Computed values

When HfSnS4 in P-3m1 (+1.5% biaxial strain in the (0001) plane) is calculated with TASK, the calculated E_g is 1.83 eV.